DFT results

| formula | space group | case | theory | remark | result |
|---|---|---|---|---|---|
| IrO2 | Pa-3 | -3% biaxial strain in the (001) plane | PET-OMat-S (machine-learned potential) | - | strain energy 25.42 meV atom⁻¹; mean biaxial stress (tension positive) -13.92 GPa |
| NiAs-type MgTe | P63/mmc | +1% uniaxial strain along [11-20] | PET-OMAD-S (machine-learned potential) | - | strain energy 0.518 meV atom⁻¹; axial stress under uniaxial loading (tensile positive) 0.642 GPa |
| CaWMnP2 | I-4m2 | under uniaxial strain of -1% in the [100] direction | PET-OMat-S (machine-learned potential) | - | strain energy 0.069 meV atom⁻¹; axial stress under uniaxial loading (tensile positive) -0.209 GPa |
| Al3GaBP5 | Cm | under uniaxial strain of +2% in the [001] direction | PET-OMat-S+D3(BJ) (machine-learned potential) | - | strain energy 2.603 meV atom⁻¹; axial stress under uniaxial loading (tensile positive) 2.296 GPa |
| HfTi3C3Si | R3m | +0.5% uniaxial strain along [0001] | PET-OMAD-S (machine-learned potential) | - | strain energy 0.285 meV atom⁻¹; axial stress under uniaxial loading (tensile positive) 1.469 GPa |
| NbCrMo2C2N2 | P-3m1 | +3% uniaxial strain along [11-20], other dimensions held | PET-OMat-S (machine-learned potential) | - | strain energy 14.38 meV atom⁻¹; axial stress under uniaxial loading (tensile positive) 14.82 GPa |
| LaMnIn5 | P4/mmm | +1% biaxial strain in the (100) plane, other dimensions held | PET-OMat-S (machine-learned potential) | - | strain energy 2.080 meV atom⁻¹; mean biaxial stress (tension positive) 1.257 GPa |
| Ti3Sn | Cmcm | -4.5% biaxial strain in the (001) plane | PET-MAD-S 1.6 (machine-learned potential) | - | strain energy 55.95 meV atom⁻¹; mean biaxial stress (tension positive) -11.91 GPa |
| FeTi2Ga2 | P4/mbm | +3% isotropic strain within the (001) plane | PBEsol | doubtful | strain energy 15.92 meV atom⁻¹ |
| A-lanthanum oxide | - | [1-100], [0001] shear strain component = +3% | PBEsol | - | strain energy 2.922 meV atom⁻¹; τ 1.961 GPa |
| MgHfN2 | P3m1 | -0.5% isotropic strain within the (11-20) plane | PET-MAD-S 1.6 (machine-learned potential) | - | strain energy 0.761 meV atom⁻¹; mean biaxial stress (tension positive) -1.959 GPa |
| ordered Bi2Te2Se0.5S0.5 | P2/m | under uniaxial strain of -0.75% in the [010] direction | GFN1-xTB (tight binding) | doubtful: it relaxed to a cell whose proportions differ from the given one's by over 8% | strain energy 0.166 meV atom⁻¹; axial stress under uniaxial loading (tensile positive) -0.247 GPa |